Calculated properties

crystal & space group & case & method & polaron binding energy [eV] & energy level below the conduction band minimum [eV] & energy cost of the lattice distortion [eV] & barrier height for site-to-site hopping [eV] \\
\hline
tetragonal KBi$_4$F$_{13}$ & I$\bar{4}$ & self-trapped electron polaron & r²SCAN & 1.45 & 3.49 & 2.04 & 0.75 \\